With r²SCAN+rVV10, we obtain for the band of the rock of CH3 bonded to Si (mixed with the antisymmetric Si-C stretch of CH3 bonded to Si; the 3rd highest in wavenumber of 3 such; one mode per cell) at the reacting site before the step O-H* + O-SiMe2(NMe2)* → (O)2SiMe2* + HNMe2 (earlier: SiMe2(NMe2)2 binds at O-H and loses NMe2 as HNMe2) on InGaZnO4 (amorphous, surface OH: 6.9 nm⁻²) (cell area 1.2 nm²) (remark: such values missed their lab check in r2SCAN+rVV10; one small patch, and a learned potential made the glass) a ν̃_harm of 682 cm⁻¹ and a vibrational wavenumber in the harmonic approximation with hydrogen exchanged for deuterium of 544 cm⁻¹. With PBEsol, we obtain for the band of the bend of OH bonded to Ru and Si (one mode per cell) at the reacting site after the step O-Ru(C5H5)* + H2O → O-Ru(OH)* + CpH (earlier: RuCp2 binds at O-H and loses Cp as CpH) on (101) surface of α-cristobalite SiO2 with 4.9 Q³ silanols/nm² (cell area 1.6 nm²) (remark: such values missed their lab check in r2SCAN+rVV10; the product may have lower forms) a ν̃_harm of 927 cm⁻¹.